When HCOOH adsorbed on the bare (111) facet of Pd (molecular adsorption, coverage 0.95 nm⁻²) is calculated with r2SCAN+rVV10 (remark: this method missed its lab check), the ΔE_ads (negative means binding) is -0.81 eV.
We ran r2SCAN-D4/SMD//B3LYP-D4 on OH⁻-induced splitting of Ge(SiH3)(OH)2-SiH3 (SiGe model cluster) at its Ge–Si bond under aqueous conditions (no explicit water beyond the model, etchant concentration 1 mol·L⁻¹, associative mechanism) (remark: this method missed its lab check; with so few waters the barrier may be far off; ωB97M-V's barriers for Ge and SiGe are far above those from measured etch rates) and found that its Gibbs energy of activation at 25 °C taken as the largest increase from the reactants or any preceding minimum is 47.7 kJ mol⁻¹ and its log10(k_Eyring/s⁻¹) per bond at 25 °C with 1 mol/L etchant is 4.4.
When an N atom (in C4H13N2O3Si; bonded to 2 C and Si; accepting an H bond from O) of the adsorbed product of the step O-SiH(NMe2)2* + O3 → O-Si(NMe2)2(OOOH)* (earlier: SiH(NMe2)3 binds at O-H and loses NMe2 as HNMe2) on α-cristobalite SiO2(101) with 4.9 single silanols per nm² (coverage 0.61 per nm²) is calculated with HSE06 ΔSCF on r2SCAN+rVV10 geometries (remark: its lab check passed, but had no case like this; the product may have lower forms), the binding energy E_b of the nitrogen 1s level with respect to the vacuum level of the surface without adsorbates (calibrated to one measured line) is 404.67 eV.
When a Hf dopant on a Ge site adjacent to interstitial H in hexagonal germanium dioxide (charge +1, C1 symmetry, local vibrational mode: the 2nd highest of 3, a bend or wag of H across its bond to O) is calculated with HSE06 at r2SCAN's lattice, the vibrational frequency in the harmonic approximation is 1286 1/cm.
When interstitial As in gallium phosphide (net charge -1 e) is calculated with HSE06 (partly with r2SCAN force constants) + T-matrix (remark: not checked against measurements; the defect's scattering is probably a little low; a charged defect's resonance can depend on the cell's size; from a small supercell, whose images affect the defect strongly), the ν_res, lowest resonant scattering frequency of phonons, sharp or broad, from phase shifts is 1.7 THz.
We ran DD-RSH-CAM on interstitial H in ordered AlSb0.5As0.5 (No. 115) (alloy with an ordered atomic arrangement) (remark: a lower state may be missing; spin-orbit coupling matters here, and is left out; this method missed its lab check) and found that its (+1/-1) transition level above the valence band is 0.63 eV and its (+1/-1) transition level below the conduction band is 0.79 eV.
When an O atom (bonded to 3 Ga at 1.84 to 1.98 Å) (the higher in coupling of 2 such) in amorphous Ga2O3 (a-Ga2O3) (undefected host, quenched structure no. 5) is calculated with r2SCAN with semicore states (remark: such values missed their lab check; a learned potential made the glass), the ¹⁷O quadrupole coupling constant (C_Q) is 6.82 MHz.
When the reaction Pt(CH2CHCH2)2* → Pt(CH2CHCH2)(CH2CHCH)* + H* on Si-terminated PtSi(011) (axes b < a < c) precovered with 2.5 H per nm² (1.58 nm² of surface per periodic cell) is calculated with r2SCAN+rVV10//rev-vdW-DF2 (remark: the same calculation in rev-vdW-DF2 missed its lab check on clean surfaces' barriers; the barrier may be too low, as DFT didn't follow the whole path), the transition-state energy relative to the adsorbed reactant is 0.94 eV, the apparent activation barrier, referenced to the gas-phase reactant is -3.38 eV and the ΔΔE_TS (covered − clean, each vs. gas phase) is 0.07 eV.
We ran r2SCAN+rVV10 on a surface O atom (bonded to 2 Ti, and to Ti of the adsorbate; 1.1 Å below the adsorbate-free surface's top heavy atom) beside the adsorbed product of the step O-TiCl3* + H2O → O-TiCl2(OH)* + HCl (earlier: TiCl4 binds at O-H and loses Cl as HCl) on OH-terminated anatase TiO2(001) (4.7 terminal OH nm⁻²) (areal coverage of 0.78 per square nanometer) (remark: the real surface's full reconstruction is left out; the product may have lower forms) and found that its minimum bond distance r_min(O–Ti) is 1.88 Å, its longest O–Ti bond is 2.11 Å and its d(O–Ti_ads) is 1.92 Å.
When the gas-phase reaction IrCp(CO)(NCMe) → IrCp(CO) + MeCN (NCMe: acetonitrile) is calculated with a collision-limit estimate on r2SCAN-D4//PBE0-D3(BJ) (remark: not checked against measurements; a ground state's spin is unsure), the common logarithm of an upper bound on the high-pressure-limit rate constant in s⁻¹ at 200 °C is 0.8.
When Sn on Nb's site in Nb4N3 (I4/mmm) (the lowest of the inequivalent sites) is calculated with RPBE on r2SCAN geometries (remark: not checked against measurements), the defect formation energy of dissolved Sn, chemical potentials fixed by bulk Sn and bulk Nb is 4.19 eV.
When ZnO in the sodium chloride structure with Na occupying 4.17% of the cation positions and 2.08% of the O positions left vacant to balance the charge (unstressed, disorder represented by a single Zn46Na2O47 quasirandom cell) is calculated with r2SCAN+rVV10 (remark: not checked against measurements), the cell parameter a is 4.263 Å.
When cleavage of Hf–O in Hf(OH)3–OTi(OH)3 by HF and H3O⁺ (aq.), doped or mixed HfO2 cluster model (3 extra explicit H2O, [etchant] = 1 M (pre-associated), not the lowest path found, metal first coordinates the incoming group) is calculated with r2SCAN-D4/SMD//B3LYP-D4 (remark: this method missed its lab check; the metal has fewer neighbors than in many solids, so may react far more easily than its film; the metal may hold too few waters; ωB97M-V's barriers on metals are below measured ones; forms with a further bridge, which can be much lower, were left out), the Gibbs energy of activation at 25 °C taken as the largest increase from the reactants or any preceding minimum is 71.7 kJ mol⁻¹.
When a La dopant on a Zr site adjacent to a Si dopant on a Hf site in ordered Hf0.5Zr0.5O2 (No. 7) (polar orthorhombic phase, Hf and Zr in alternate (001) planes, charge -1, C1 symmetry, local vibrational mode: the highest of 3, mainly a stretch of O-Si) is calculated with RPBE at r2SCAN's lattice (remark: its lab check passed, but had no case like this), the vibrational frequency in the harmonic approximation is 826 1/cm.
When the recoil ejection of Cu from the surface of (111)-oriented copper with 18.2 × 10¹⁴ hydrogen atoms/cm² added to its bare surface (outward normal kick of 5.688 eV, Cu site with 9 Cu-Cu and 3 Cu-H bonds to the surface, 0.85 Å down from the uppermost atom, 0.66 nm² surface cell at 0 K, one trajectory) is calculated with r2SCAN molecular dynamics, the pull-back force on Cu at 13.95 fs is 0.72 eV/Å, the pull-back force on Cu at 24.95 fs is 1.04 eV/Å, the pull-back force on Cu at 38.15 fs is 1.79 eV/Å, the pull-back force on Cu at 53.55 fs is 1.94 eV/Å, the pull-back force on Cu at 71.15 fs is 2.41 eV/Å and the pull-back force on Cu at 93.15 fs is 1.61 eV/Å.
When atomic N adsorbed on Ir(100) is calculated with rev-vdW-DF2 (remark: this method missed its lab check), the formation energy referenced to gas-phase NH3 and H2 is 0.64 eV.